Computed values

- HfTaB4 [P6/mmm]: DFT-r2SCAN formation energy -0.9 eV per atom
- Zr3GaO [Cmcm]: DFT (LDA) formation energy -1.6 eV per atom